{"compound": "Zr3Ir2CuAl3", "space_group": "P-62m", "method": "r2SCAN meta-GGA", "EFG tensor eigenvalue Vzz for Ir [×10²¹ V/m²]": 44.3, "asymmetry parameter of the electric field gradient at Ir": 0.00}
{"compound": "Zr3NiPdAuAl3", "space_group": "P-6", "system": "197Au Mössbauer resonance", "method": "r2SCAN meta-GGA", "Mössbauer quadrupole splitting of gold [mm/s]": -1.02, "EFG tensor eigenvalue Vzz for Au [×10²¹ V/m²]": -9.62, "asymmetry parameter of the electric field gradient at Au": 0.00}